Simulation summary

- Cd3 S2 Se1 in P3m1, #156: PET-OMat-S (machine-learned potential) volume per atom 27.4 Å³/atom
- Hf2TiN3 in Immm: PET-MAD-S 1.6 (machine-learned potential) volume per atom 11.0 Å³/atom